Task: estimate the PBEsol result for Cd2Pb2Sb3P in C2.
Answer: mass density 6.479 g/cc, avg. NN distance r_NN 2.663 Å, unit cell dimension a 14.26 Å, lattice parameter b 6.466 Å, unit-cell edge length c 6.380 Å and β angle of the conventional unit cell 115.5 deg

Q: What does PBEsol give for PbCoSc2 in P4/mmm?
A: The mass density is 7.658 g/cc, the avg. NN distance r_NN is 2.805 Å, the unit cell dimension a is 3.153 Å, the unit-cell edge length c is 7.764 Å and the average nearest-neighbor distance at the 14-coordinate Pb site is 3.319 Å.

Q: What does PBEsol give for Co2PdSi2 in P3m1?
A: The mass density is 7.035 g/cc, the avg. NN distance r_NN is 2.336 Å, the unit cell dimension a is 3.608 Å, the unit-cell edge length c is 11.74 Å and the mean first-shell distance at the Pd site is 2.456 Å.

Q: What does PBEsol give for PdCoNi4 in Pmmm?
A: The mass density is 9.922 g/cc, the avg. NN distance r_NN is 2.423 Å, the unit cell dimension a is 2.530 Å, the lattice parameter b is 3.486 Å, the unit-cell edge length c is 7.591 Å and the average nearest-neighbor distance at the 12-coordinate Pd site is 2.563 Å.

Q: What does r²SCAN give for Mg2Y2Rh4SnSi3 in P-1 (P-1 order with 42% unlike pairs)?
A: The mass density is 6.628 g/cc, the avg. NN distance r_NN is 2.565 Å, the unit cell dimension a is 7.938 Å, the lattice parameter b is 7.985 Å and the unit-cell edge length c is 8.490 Å.

Task: estimate the r²SCAN result for W4Ta3Mo9 in Pm-3m (+2.4% biaxial strain in the (110) plane).
Answer: mass density 13.45 g/cc, avg. NN distance r_NN 2.734 Å, minimum distance from Mo to its nearest neighbors 2.727 Å, maximum first-shell bond length around molybdenum 2.841 Å and strain perpendicular to the (110) plane -2.104 %

Q: What does HSE06 give for Ga3In2Sb5 in Cm (remark: doubtful: two programs disagree under PBEsol)?
A: The mass density is 5.563 g/cc.

Q: What does PBEsol give for Co3AlNi4 in P2/m?
A: The mass density is 8.536 g/cc, the avg. NN distance r_NN is 2.415 Å, the unit cell dimension a is 4.936 Å, the lattice parameter b is 3.498 Å, the unit-cell edge length c is 5.460 Å and the β angle of the conventional unit cell is 115.2 deg.

Q: What does r²SCAN give for Sn2CdPb5Te8 in Cm?
A: The mass density is 7.480 g/cc, the avg. NN distance r_NN is 3.171 Å, the unit cell dimension a is 29.84 Å, the lattice parameter b is 4.553 Å, the unit-cell edge length c is 7.899 Å and the β angle of the conventional unit cell is 95.23 deg.

Task: estimate the PBEsol result for Fe2PrC2 in I4/mmm.
Answer: mass density 8.141 g/cc, avg. NN distance r_NN 2.103 Å, unit cell dimension a 3.399 Å, unit-cell edge length c 9.770 Å and average nearest-neighbor distance at the 22-coordinate Pr site 3.045 Å

Task: estimate the PBEsol result for In2Ga5 in R-3m.
Answer: mass density 6.631 g/cc, avg. NN distance r_NN 2.786 Å, unit cell dimension a 4.447 Å, unit-cell edge length c 25.36 Å and mean first-shell distance at the Ga site 2.931 Å

Task: estimate the r²SCAN result for InB3N3P in Amm2.
Answer: mass density 3.154 g/cc, avg. NN distance r_NN 1.567 Å, unit cell dimension a 2.587 Å, lattice parameter b 7.717 Å, unit-cell edge length c 11.61 Å and average nearest-neighbor distance at the 2-coordinate In site 2.244 Å

Task: estimate the r²SCAN result for Mn2CSb in P6_3/mmc.
Answer: mass density 7.381 g/cc, avg. NN distance r_NN 2.255 Å, unit cell dimension a 3.145 Å, unit-cell edge length c 12.80 Å and average nearest-neighbor distance at the 3-coordinate Mn site 2.034 Å

Q: What does r²SCAN give for Al4Ni2AgPt in Amm2?
A: The mass density is 8.134 g/cc, the avg. NN distance r_NN is 2.556 Å, the unit cell dimension a is 2.880 Å, the lattice parameter b is 6.307 Å, the unit-cell edge length c is 11.88 Å and the average nearest-neighbor distance at the 8-coordinate Ag site is 2.739 Å.

Task: estimate the r²SCAN result for Zn12TaHfY2 in P-6m2.
Answer: mass density 8.338 g/cc, avg. NN distance r_NN 2.716 Å, unit cell dimension a 5.916 Å, unit-cell edge length c 8.686 Å and average nearest-neighbor distance at the 12-coordinate Ta site 2.870 Å

Q: What does rVV10 give for C10H12N2S4 in P-1?
A: The mass density is 1.557 g/cc, the avg. NN distance r_NN is 1.210 Å, the unit cell dimension a is 5.648 Å, the lattice parameter b is 7.357 Å, the unit-cell edge length c is 8.216 Å and the mean first-shell distance at the S site is 1.767 Å.

Task: estimate the r²SCAN result for InAu2Sb in P2_1/m (ordered P21/m structure with 60% unlike-atom pairs).
Answer: mass density 11.90 g/cc and avg. NN distance r_NN 2.810 Å

Task: estimate the r²SCAN result for tantalum trioxide in Pm-3m.
Answer: mass density 6.274 g/cc, avg. NN distance r_NN 1.964 Å, unit cell dimension a 3.928 Å and average nearest-neighbor distance at the 6-coordinate Ta site 1.964 Å

Task: estimate the r²SCAN result for Ru4ZrLu3 in C2/m.
Answer: mass density 11.84 g/cc, avg. NN distance r_NN 2.810 Å, unit cell dimension a 9.332 Å, lattice parameter b 6.596 Å, unit-cell edge length c 10.40 Å and β angle of the conventional unit cell 116.6 deg

Task: estimate the r2SCAN+D3(BJ) result for Ge2S3Se in Pm.
Answer: mass density 4.336 g/cc, avg. NN distance r_NN 2.422 Å, unit cell dimension a 5.943 Å, lattice parameter b 3.455 Å, unit-cell edge length c 5.974 Å and β angle of the conventional unit cell 90.00 deg

Q: What does PBEsol give for Pd2Ni2Fe7Re3 in P4mm?
A: The mass density is 12.44 g/cc, the avg. NN distance r_NN is 2.543 Å, the unit cell dimension a is 2.608 Å, the unit-cell edge length c is 25.12 Å and the average nearest-neighbor distance at the 12-coordinate Re site is 2.597 Å.

Task: estimate the r²SCAN result for PbCo2La2 in R-3m.
Answer: mass density 6.678 g/cc, avg. NN distance r_NN 2.673 Å, unit cell dimension a 4.449 Å, unit-cell edge length c 26.23 Å and average nearest-neighbor distance at the 6-coordinate Pb site 2.641 Å

Task: estimate the r²SCAN result for VTaGe in I4/mmm.
Answer: mass density 10.44 g/cc, avg. NN distance r_NN 2.555 Å, unit cell dimension a 3.774 Å, unit-cell edge length c 13.60 Å and average nearest-neighbor distance at the 5-coordinate V site 2.644 Å

Q: What does r²SCAN give for ZrTaCSn in P6_3mc?
A: The mass density is 10.02 g/cc and the avg. NN distance r_NN is 2.422 Å.

Task: estimate the r²SCAN result for Y4SeTe2 in R-3m.
Answer: mass density 5.624 g/cc, avg. NN distance r_NN 3.003 Å, unit cell dimension a 4.099 Å, unit-cell edge length c 42.00 Å and average nearest-neighbor distance at the 6-coordinate Te site 3.099 Å

Task: estimate the r²SCAN result for Os3FeTa12 in I4/mmm.
Answer: mass density 17.25 g/cc, avg. NN distance r_NN 2.770 Å, unit cell dimension a 6.396 Å, unit-cell edge length c 13.17 Å and average nearest-neighbor distance at the 8-coordinate Fe site 2.744 Å

Task: estimate the PBEsol result for Rh2SrSi2 in I4/mmm.
Answer: mass density 6.676 g/cc, avg. NN distance r_NN 2.547 Å, unit cell dimension a 4.100 Å, unit-cell edge length c 10.35 Å and average nearest-neighbor distance at the 16-coordinate Sr site 3.254 Å

Q: What does r²SCAN give for GeSn11 in P31m?
A: The mass density is 5.582 g/cc, the avg. NN distance r_NN is 2.763 Å, the unit cell dimension a is 7.925 Å, the unit-cell edge length c is 7.538 Å and the average nearest-neighbor distance at the 4-coordinate Sn site is 2.824 Å.

Task: estimate the r²SCAN result for CuPd in Pnma.
Answer: mass density 10.57 g/cc, avg. NN distance r_NN 2.550 Å, unit cell dimension a 9.497 Å, lattice parameter b 4.322 Å, unit-cell edge length c 5.202 Å and minimum pair distance r_min around Pd sites 2.534 Å

Q: What does r2SCAN+rVV10 give for GeSn2Zn3O6 in P4mm?
A: The mass density is 5.696 g/cc, the avg. NN distance r_NN is 2.038 Å, the unit cell dimension a is 3.813 Å, the unit-cell edge length c is 12.08 Å and the average nearest-neighbor distance at the 4-coordinate Ge site is 2.111 Å.

Q: What does r²SCAN give for Co8WMoTa2 in P-4m2?
A: The mass density is 12.80 g/cc, the avg. NN distance r_NN is 2.463 Å, the unit cell dimension a is 4.674 Å, the unit-cell edge length c is 6.610 Å and the average nearest-neighbor distance at the 16-coordinate Mo site is 2.772 Å.

Task: estimate the r²SCAN result for Sn3SeTe2 in P-3m1.
Answer: mass density 6.258 g/cc, avg. NN distance r_NN 3.104 Å, unit cell dimension a 4.428 Å, unit-cell edge length c 10.79 Å and average nearest-neighbor distance at the 6-coordinate Sn site 3.127 Å